Calculated properties

## Eu3InP3 (space group Pnma, No. 62)
r2SCAN+rVV10 results
solar absorptivity of the opaque material: 68 %
visible transmittance T_vis at a film thickness of 10 nm: 53 %
hyperbolic bandwidth: 0.00 eV
absorptive part ε2 of the interband dielectric function averaged from 800 to 2500 nm: 9.8

## As3Au3La2 (space group P63/mcm, No. 193)
r2SCAN+rVV10 results
solar absorptivity of the opaque material: 54 %
visible transmittance T_vis at a film thickness of 10 nm: 23 %
hyperbolic bandwidth: 0.00 eV
absorptive part ε2 of the interband dielectric function averaged from 800 to 2500 nm: 11

## As2Sr2Zn (space group P-6m2, No. 187)
r2SCAN+rVV10 results
solar absorptivity of the opaque material: 67 %
visible transmittance T_vis at a film thickness of 10 nm: 48 %
hyperbolic bandwidth: 0.00 eV
absorptive part ε2 of the interband dielectric function averaged from 800 to 2500 nm: 5.7

## AsCoHf (space group Pnma, No. 62)
DFT-r2SCAN results
solar absorptivity of the opaque material: 47 %
visible transmittance T_vis at a film thickness of 10 nm: 23 %
hyperbolic bandwidth: 0.00 eV
absorptive part ε2 of the interband dielectric function averaged from 800 to 2500 nm: 32